Compound, Symmetry, Case, Theory, Remark, Result
Al3AsSb2, P3m1, -, MS-PBEl, -, electron effective mass 0.13 m_e
CuCsF5, "C2/m, no. 12", at the lattice parameters of CsAgF5, PBEsol, without LO-TO splitting, highest zone-center phonon 649 cm-1
Cd3Ca2Se4Te, "Cm, no. 8", -, B1WC, -, calculated band gap 1.5 eV
Al4Co6NbTa, "I4/mmm, no. 139", -2.25% biaxial strain parallel to (001), r²SCAN, -, volume 12 Å³/atom
CaGaAlSe2S2, P21, "+1.6% biaxial strain in the (010) plane, other dimensions held", TASK, -, calculated smallest direct gap 2.613 eV
MoNaCl6, "R-3, no. 148", -, LDA, -, density of states within about 0.2 eV of the Fermi level 0.635 states/eV per atom; spin polarisation near the Fermi level 87.65 %; largest spin moment on one atom 0.794 μB
Zn2CdS2Te, "P3m1, no. 156", -, PBEsol, -, volume 24 Å³/atom
Ba2ScLiO4, P4/mmm, -, r²SCAN, without LO-TO splitting, highest zone-center phonon 815 cm-1
Hg4CdSeTe4, R3m, -, PET-OMAD-S (machine-learned potential), -, lowest optical phonon at the zone centre (negative if imaginary) 14.10 cm⁻¹
Ga3AlPAs3, Amm2, "+1.5% biaxial strain in the (001) plane, other dimensions held", PBEsol+D3(BJ), without LO-TO splitting, highest zone-center phonon 370 cm-1
Pb2CdS3, "Immm, no. 71", -, AM05, -, hole mass (harmonic mean over directions) 0.267 m_e
CaPbF6, Fm-3m, at 4 GPa, HISS, -, calculated smallest direct gap 7.510 eV
Cu2VTe4, P-42m, -, optB88-vdW, doubtful: it includes the strain energy of another functional's geometry, formation energy -0.1 eV/atom
ZnSiN2, "R3m, no. 160", -1.5% biaxial strain parallel to (10-10), PET-OMat-S+D3(BJ) (machine-learned potential), -, volume 10 Å³/atom
Pb3SeTe2, "P-3m1, no. 164", -, HSE06, -, calculated smallest direct gap 1.072 eV
Ca2Sb2O7, "P-1, no. 2", -, HSE06, -, calculated smallest direct gap 4.127 eV
Ga2BP3, "P3m1, no. 156", -, HSE06, -, calculated smallest direct gap 1.717 eV
Cu3AsSe3S, "R3m, no. 160", -, LDA, -, density of states within about 0.2 eV of the Fermi level 0.377 states/eV per atom
NiSiO3, "R-3, no. 148", -, r²SCAN, -, density 5.145 g/cm³; mean distance to the nearest neighbour 1.808 Å; lattice constant a 4.705 Å; lattice constant c 13.61 Å; mean distance from the Si site to its 6 nearest neighbours 1.790 Å
VLiMgO4, "Cmcm, no. 63", at a pressure of 2.5 GPa, r²SCAN, -, lowest optical phonon at the zone centre (negative if imaginary) 114.5 cm⁻¹
TiPt2S2Se4, Cm, on the lattice of ZrPt2S2Se4, r²SCAN+D3(BJ), -, calculated smallest direct gap 0.760 eV
Hg5S2Se2Te, "I-4m2, no. 119", -, HSE06, -, calculated band gap 0.0 eV
Au2Cu, P-1, -, vdW-DF3-opt1, -, calculated band gap 0.0 eV
Al2BP3, "I-4m2, no. 119", sheared by +4.5% between the [001] and [110] axes, PBEsol, -, lowest optical phonon at the zone centre (negative if imaginary) 117.7 cm⁻¹; mean lattice thermal conductivity at 300 K 40.51 W/(m K); lattice thermal conductivity across the c axis at 300 K 43.74 W/(m K); mean lattice thermal conductivity at 300 K with a single isotope of each element 40.81 W/(m K)